Mg2ZnTeO6 [R3] (temperature: 300) was studied in Boltzmann equation in PET-MAD, on a structure that the potential relaxed and DFT didn't, where its ratio of coherences' conductivity κ_C to total lattice thermal conductivity at 300 K (Boltzmann equation, machine-learned force field) equals 5.09 %, its 4ph share of the total scattering rate of heat-carrying phonons at 300 K (phonon BTE with an ML potential) equals 7.8 %, its MLIP-BTE mean free path Λ_50 at 50% thermal conductivity accumulation at 300 K equals 39.1 nm, its phonon thermal conductivity along a at 300 K from the BTE with MLIP force constants equals 6.07 W m⁻¹ K⁻¹, its lattice thermal conductivity along the b axis at 300 K from the Boltzmann transport equation with a machine-learning potential equals 6.07 W m⁻¹ K⁻¹ and its c-axis lattice thermal conductivity at 300 K from the Boltzmann transport equation with a machine-learned potential equals 7.05 W m⁻¹ K⁻¹. Within r2SCAN, epsilon-tantalum nitride(21-30) [P-62m] is found to have a specific surface energy of 3.1 J/m2. Within r2SCAN, In2Ga3O6N [P6_3mc] (temperature: 300) is found to have a c-axis lattice thermal conductivity at 300 K from the Boltzmann transport equation with r2SCAN of 15.39 W m⁻¹ K⁻¹. LuS2 [Pnma] was studied in vdW-DF3-opt2, where its formation energy per atom equals -1.7 eV/atom. Within r2SCAN, Rb2MgCl4 [Pnma] is found to have a magnetic moment of 0.0 μ_B/atom. TaV2S6 [P2_1/m] was studied in r²SCAN+rVV10, where its formation energy per atom equals -1.1 eV/atom. MgSn4Te5 [C2/m] (temperature: 600, bands: hse06, carriers: holes, doping: 19) was studied in r²SCAN's bands fitted to HSE06's (with spin-orbit coupling), where its SOC-included HSE06 gap of the input bands equals 0.26 eV. Within r2SCAN, the (011) surface of Fe3Al2Si3 [P-1] (no spin) is found to have a specific surface energy of 2.1 J/m2. Within r²SCAN with the gap of HSE06, with independent particles, Sc3TiRh4SbTe3 [P-42m] (gap: HSE06, wavelength: 365, period: 100, width: 30, height: 150) is found to have a thin-film refractive index (n) at λ = 365 nm of 3.65 and a thin-film extinction coefficient (k) at λ = 365 nm of 2.50. Y4GaSe3 [Cmcm] was studied in r2SCAN, where its shear modulus equals 41 GPa and its Young's modulus E equals 104 GPa. CsGaP2 [Cmme] was studied in r2SCAN, where its theoretical density equals 3.93 g/cm^3, its formation energy with respect to competing phases equals 61 meV per atom and its energy of cohesion equals 3.09 eV/atom. Within r2SCAN, the (100) surface of ThIrSb3 [Pbcm] is found to have a specific surface energy of 0.8 J/m2.